First-principles data

We ran HSE06 with spin–orbit coupling on TlScSe2 in R-3m and found that its σ/τ (undoped, 600 K) is 0.0013 ×10¹⁸ per Ω m s and its σ/τ (undoped, 900 K) is 0.041 ×10¹⁸ per Ω m s. When orthorhombic O5Sb2V in No. 62 (calculated at 300 K) is calculated with r²SCAN+U, the lattice thermal conductivity along the a axis within a single 100 nm grain is 4.0 W m-1 K-1, the lattice thermal conductivity κ_L of an individual 100 nm crystallite along the b axis is 1.5 W m-1 K-1 and the κ_L ∥ c (within one 100 nm grain) is 0.82 W m-1 K-1. When monoclinic C5H11MnNO6 in No. 9 is calculated with r²SCAN+U+rVV10 and HSE06, the optical permittivity ε_opt is 2.34, the ionic permittivity is 2.67, the index of refraction (n) is 1.53, the birefringence is 0.048, the below-gap reflectance is 0.044 and the electronic part of the polarisability (α_el) is 16.3 Å³ per formula unit. When DyPdGa in Pnma is calculated with DFT (r2SCAN), the T_c (μ* = 0.10, no 4f moments) is 1.7 K and the T_c (μ* = 0.16, no 4f moments) is 0.63 K. When free carriers (electrons) in double half-Heusler InNi2SbTi2 is calculated with HSE06 with spin–orbit coupling, the maximum PF/τ at 300 K is 14 ×10¹⁰ W/(m K² s), the maximum PF/τ at 600 K is 33 ×10¹⁰ W/(m K² s) and the maximum PF/τ at 900 K is 54 ×10¹⁰ W/(m K² s). When orthorhombic Cu2GeHgS2Se2 in No. 42 (calculated at 300 K) is calculated with DFT (r2SCAN), the frequency below which phonons contribute 50% of κ_L is 25 1/cm and the frequency below which phonons contribute 90% of κ_L is 87 1/cm. We ran DFT (r2SCAN) on BaAl(BO3)F2 in P63/m and found that its total (electronic + ionic) dielectric constant is 9.0. When PbIn2S4 in Pnma is calculated with DFT (r2SCAN), the total (electronic + ionic) dielectric constant is 50.8. We ran r²SCAN+rVV10 on rhombohedral ordered Ga0.5Al0.5Sb in No. 160 (calculated at 600 K) and found that its cubic force at classical thermal amplitudes (% of harmonic) is 24, its percentage contribution of four-phonon processes to the scattering of heat-carrying phonons is 30 and its percentage contribution of tunneling to thermal conductivity is 0.00. We ran HSE06 with spin–orbit coupling on monoclinic GaGe2Na5 in No. 11 and found that its thermoelectric power of the undoped crystal along its least conducting principal axis at 300 K is -433 uV/K, its thermoelectric power of the undoped crystal along its least conducting principal axis at 600 K is -200 uV/K and its thermoelectric power of the undoped crystal along its least conducting principal axis at 900 K is -136 uV/K. When layered perovskite Li2O7SrTa2 in No. 63 is calculated with DFT (r2SCAN), the optical permittivity ε_opt is 4.23, the ionic permittivity is 44.1, the index of refraction (n) is 2.06, the birefringence is 0.079, the below-gap reflectance is 0.120 and the electronic part of the polarisability (α_el) is 17.5 Å³ per formula unit. We ran DFT (r2SCAN) on monoclinic CdCu2GeS2Te2 in No. 5 (calculated at 300 K) and found that its median mean free path of heat-carrying phonons is 120 nm, its median speed of heat-carrying phonons is 2.1 km s⁻¹ and its median lifetime of heat-carrying phonons is 48 ps. When rhombohedral DyTe2Tl in No. 166 is calculated with r²SCAN with spin–orbit coupling (remark: The undoped crystal's own electrons and holes change the coefficient by 10 μV/K or more up to 10¹⁸ per cm³ at 900 K, and the second set's often at heavier doping and lower temperature too. Those values hang on the gap, and on giving electrons and holes the same relaxation time. r2SCAN usually makes a gap too narrow. In the DFT code and without spin-orbit coupling, HSE06 gives these bands a gap of 0.95 eV), the σ_a/τ (undoped, 600 K) is 0.015 ×10¹⁸ per Ω m s, the σ_a/τ (undoped, 900 K) is 0.21 ×10¹⁸ per Ω m s, the undoped conductivity σ along lattice vector c divided by scattering time τ at 600 K is 0.014 ×10¹⁸ per Ω m s and the undoped conductivity σ along lattice vector c divided by scattering time τ at 900 K is 0.19 ×10¹⁸ per Ω m s. When monoclinic AsLaO3 in No. 14 (calculated at 300 K) is calculated with DFT (r2SCAN), the frequency below which phonons contribute 50% of κ_L is 48 1/cm and the frequency below which phonons contribute 90% of κ_L is 148 1/cm. When orthorhombic Tl3VO4 (thallium(I) orthovanadate) in No. 44 is calculated with DFT (r2SCAN), the optical permittivity ε_opt is 5.20, the ionic permittivity is 15.5, the index of refraction (n) is 2.28, the birefringence is 0.102, the below-gap reflectance is 0.152 and the electronic part of the polarisability (α_el) is 21.9 Å³ per formula unit. We ran DFT (r2SCAN) on Ba2Ga2SiO7 in P21 and found that its ferroelectric switching barrier (upper bound) is 150 meV per atom, its upper bound to the double-well depth of the polar distortion is 90.9 meV per atom, its ideal polarisation reversal field (upper limit) is 669 MV/cm and its excess energy of the non-polar reference phase over the polar crystal is 90.9 meV per atom.